Calculated properties

| Formula | Case | Theory | Remark | Result |
|---|---|---|---|---|
| Ti(CH3)Cl3 adsorbed on the Al-terminated Al3Ti(110) surface pre-covered by 10.7 C nm⁻² | 1.4 nm² surface supercell | rev-vdW-DF2 | this method missed its lab check on clean surfaces; the surface itself rearranges; the layer rearranges into a lower form than its reference; an adsorbed state may be short-lived; it may split as it lands; may include a further rebuilding of the surface | E_ads (negative if bound) -3.94 eV; adsorption energy relative to that on the clean surface (positive = destabilized) -1.70 eV |
| MeOH adsorbed on bare amorphous HfO2 | molecular adsorption, coverage 0.84 nm⁻² | r2SCAN+rVV10 | not checked against measurements; one small patch, and a learned potential made the glass; at best metastable, as a reacted form is lower in r2SCAN+rVV10 | adsorption energy E_ads (negative = exothermic) -1.83 eV |